the unimolecular decomposition InCl3⁻ → Cl + InCl2⁻ in vacuum was studied in ωB97M-V//ωB97X-D3(BJ) (remark: not checked against measurements), where its dissociation energy at 0 K equals 2.81 eV.
An unsupported nanowire of diameter 0.99 nm with its axis along [100], made of NbP in I4_1md (16 atoms per repeat, as Nb8P8) was studied in RPBE on rescaled r²SCAN geometries (remark: this method missed its lab check on elements' work functions), where its work function equals 4.20 eV.
Within harmonic transition-state theory on RPBE//rev-vdW-DF2, the IrF6* + B* → IrF5* + BF* step on the (211) surface of Ir is found to have a log10 of the forward rate constant in s⁻¹ (200 °C, per site at unit coverages) of 3.8, a log10 of the forward rate constant in s⁻¹ (300 °C, per site at unit coverages) of 5.3, a log10 of the forward rate constant in s⁻¹ (400 °C, per site at unit coverages) of 6.4 and a log10 of the backward rate constant in s⁻¹ (300 °C, per site at unit coverages) of -13.0.
Within B2GP-PLYP-D3(BJ)//ωB97X-D3(BJ), the gas-phase dissociative electron attachment e⁻ + Br2 → Br⁻ + Br (parent molecule: bromine) (remark: not checked against measurements) is found to have a thermochemical threshold energy at 0 K of -1.44 eV.
Ga diffusion in bulk fcc Al was studied in DFT (r2SCAN) (remark: this method missed its lab check), where its migration barrier of the pair of substitutional Ga and a vacancy on Al sites equals 0.78 eV.
the Si-on-Nb antisite defect 0.7 Å under the Si-terminated (10-12) face of NbSi2 was studied in rev-vdW-DF2 (remark: metastable, as a structure with a displaced host atom lies lower), where its height of Si above the clean surface's top atoms equals -0.82 Å, its displacement of Si from the lattice site equals 0.48 Å, its distance from Si to the nearest Si equals 2.51 Å, its distance from Si to the nearest Nb equals 2.91 Å, its Bader charge of Si equals -0.01 e and its largest displacement of a host atom equals 0.95 Å.
Within a collision-limit estimate on ωB97M-V//PBE0-D3(BJ), the gas-phase reaction TaO(OH)3 → TaO(OH)2 + OH (remark: not checked against measurements) is found to have a log10 of an upper bound on the high-pressure rate constant in s⁻¹ (200 °C) of -39.3, a log10 of an upper bound on the high-pressure rate constant in s⁻¹ (300 °C) of -29.2 and a log10 of an upper bound on the high-pressure rate constant in s⁻¹ (400 °C) of -22.2.
a melt-quenched TiN interlayer about 5 Å thick between bcc Mo(110) electrodes (the lowest in energy of 3 small samples, listed from the bottom up, close-packed rows parallel) was studied in r²SCAN + Landauer transport (remark: this method missed its lab check on sharp joins of pure metals; a learned potential made the glass; the film has reacted with the leads), where its specific resistance equals 2.26 fΩ m², its mean electron reflection probability equals 72.3 % and its Landauer conductance per area equals 0.3203 ×10¹⁵ S/m².
B7WY3 in Cmcm (r2SCAN structure, axes a < c < b) was studied in HSE06 + Boltzmann transport with a constant mean free path (remark: the same calculation in r2SCAN missed its lab check), where its ordinary weak-field Hall coefficient at 295 K (negative if electron-like) (field along a) equals -34.4 ×10⁻¹⁰ m³/C, its ordinary weak-field Hall coefficient at 295 K (negative if electron-like) (field along b) equals -71.3 ×10⁻¹⁰ m³/C, its ordinary weak-field Hall coefficient at 295 K (negative if electron-like) (field along c) equals -8.92 ×10⁻¹⁰ m³/C and its ordinary weak-field Hall coefficient at 295 K (negative if electron-like) (averaged over directions) equals -38.2 ×10⁻¹⁰ m³/C.
Within a collision-limit estimate on r²SCAN-D4//PBE0-D3(BJ), the gas-phase reaction TiCl2(OH)2 → TiCl2(OH) + OH (remark: not checked against measurements) is found to have a log10 of an upper bound on the high-pressure rate constant in s⁻¹ (200 °C) of -31.3, a log10 of an upper bound on the high-pressure rate constant in s⁻¹ (300 °C) of -22.8 and a log10 of an upper bound on the high-pressure rate constant in s⁻¹ (400 °C) of -16.8.
Ti(CH3CH(CH3)O) adsorbed on Si-terminated C49-TiSi2(021) (axes a < c < b) was studied in rev-vdW-DF2 (remark: this method missed its lab check), where its formation energy (against Ti(s), CH4(g), H2O(g) and H2(g)) equals -0.48 eV.
Ni replacing Al at the Σ7 (321) symmetric tilt boundary about [-111] in CsCl-type NiAl (substituting on the most open Al site, one antisite atom per 0.92 nm²) was studied in DFT (r2SCAN) (remark: not checked against measurements), where its segregation energy from a substitutional site in bulk NiAl (negative if bound) equals -0.09 eV.